Computed values

compound & space group & case & functional & remark & result \\
\hline
ZnInGaO4 & R3m & Mn on Zn's site, ordered model, charge +1, 4 unpaired electrons, no free-carrier scattering, 1e20 defects/cm³, averaged over directions & r2SCAN + T-matrix and Boltzmann transport & this method missed its lab check on dopants that give free carriers; the defect's scattering is probably a little low; leaves out scattering by the defect's spin or reorientation; the real, disordered material conducts heat much less well & lattice thermal conductivity κ$_L$ at 300 K for a boundary mean free path of 20 nm 5.29 W/m-K; lattice thermal conductivity κ$_L$ at 300 K for a boundary mean free path of 100 nm 9.23 W/m-K; lattice thermal conductivity κ$_L$ at 300 K for a boundary mean free path of 1000 nm 15.5 W/m-K \\
4H-SiC & P6$_3$mc & Ta dopant on a C site (TaC), 4H polytype, quasi-cubic (k) C site, charge +3, Ta relaxed off the site, like an interstitial beside a vacancy, no free-carrier scattering, 1e20 defects/cm³, averaged over directions & PBEsol (partly with r2SCAN force constants) + T-matrix and Boltzmann transport & the same calculation in r2SCAN missed its lab check on dopants that give free carriers; the defect's scattering is probably a little low; from a small supercell, whose images affect the defect strongly & κ$_{lat}$ at 300 K with the defect modeled as a pure force-constant perturbation 153 W/m-K \\